{"formula": "U4BeBN2", "sg": "R3m", "xc": "r2SCAN", "formation energy [eV/atom]": -0.74}
{"formula": "Li2CuSn", "sg": "F-43m", "xc": "PBE", "formation energy [eV/atom]": -0.33}
{"formula": "HoScS3", "sg": "R32", "xc": "r2SCAN", "formation energy [eV/atom]": -2.26}
{"formula": "CaPt2Pb", "sg": "No. 194", "xc": "r²SCAN+rVV10", "formation energy [eV/atom]": -0.61}
{"formula": "CoO2 (cobalt dioxide)", "sg": "No. 141", "xc": "r2SCAN", "formation energy [eV/atom]": -0.95}
{"formula": "Li2PdF5", "sg": "No. 9", "xc": "r2SCAN", "formation energy [eV/atom]": -2.29}
{"formula": "NaNi2FeO6", "sg": "No. 1", "xc": "r2SCAN", "formation energy [eV/atom]": -1.28}
{"formula": "ordered W0.5Mo0.5N", "sg": "No. 194", "case": "spin-unpolarized", "xc": "r2SCAN", "formation energy [eV/atom]": -0.45}
{"formula": "Ba4NiCoN4", "sg": "No. 123", "xc": "PBE", "formation energy [eV/atom]": -0.42}
{"formula": "FeBe", "sg": "No. 123", "xc": "PBE", "formation energy [eV/atom]": -0.14}
{"formula": "cubic ytterbium(II) fluoride", "case": "spin-unpolarized", "measured": "YbF2 (Fm-3m): formation enthalpy -1184 kJ/mol (298 K)", "xc": "PBE0", "formation energy [eV/atom]": -3.93}
{"formula": "Ca4SbPO", "sg": "No. 129", "xc": "r²SCAN+rVV10", "formation energy [eV/atom]": -1.83}
{"formula": "thallium indium disulfide-II", "sg": "No. 166", "xc": "r²SCANh", "formation energy [eV/atom]": -0.71}
{"formula": "Si2N3H (silicon nitride imide)", "sg": "No. 36", "xc": "r2SCAN", "formation energy [eV/atom]": -1.09}
{"formula": "Nb3BeB5", "sg": "P-62m", "xc": "PBE", "formation energy [eV/atom]": -0.74}
{"formula": "Li2CdSb", "sg": "No. 225", "xc": "r2SCAN", "formation energy [eV/atom]": -0.44}
{"formula": "CsCl-type MgRh", "xc": "PBE", "formation energy [eV/atom]": -0.44}
{"formula": "RbDyZnTe3", "sg": "No. 63", "xc": "PBE", "formation energy [eV/atom]": -1.09}
{"formula": "RbPdAuCl4", "sg": "No. 74", "xc": "r2SCAN", "formation energy [eV/atom]": -0.97}
{"formula": "BaMg2Sn2", "sg": "No. 129", "xc": "r2SCAN", "formation energy [eV/atom]": -0.57}
{"formula": "NaLaMg4P4", "sg": "No. 13", "xc": "r2SCAN", "formation energy [eV/atom]": -1.03}
{"formula": "TlFeBr3", "sg": "Imma", "xc": "r²SCAN+U+rVV10", "formation energy [eV/atom]": -0.85}
{"formula": "CuFe2TaO6", "sg": "No. 146", "xc": "r2SCAN", "formation energy [eV/atom]": -1.92}
{"formula": "La3SnSe3", "sg": "No. 5", "xc": "r²SCAN+rVV10", "formation energy [eV/atom]": -1.96}